Calculated properties

[DFT-r2SCAN] V2AlO4 in Imma, Mn substituting for V (6-fold site), 1 in 8: unit-cell edge length a = 5.838 angstrom, unit-cell edge length b = 5.805 angstrom, cell parameter along the c axis = 8.551 angstrom, average distance from the dopant site to its 6 nearest neighbors = 2.116 angstrom, per-atom volume change ΔV/V_0 = 0.693 %
[DFT-PBE] MgO₄Zn₃ in #156, F-for-O substitution (F_O) (site 1 of 4), sublattice concentration 1/16: unit-cell edge length a = 3.313 angstrom, cell parameter along the c axis = 10.59 angstrom, average distance from the dopant site to its 4 nearest neighbors = 2.192 angstrom, per-atom volume change ΔV/V_0 = 1.898 %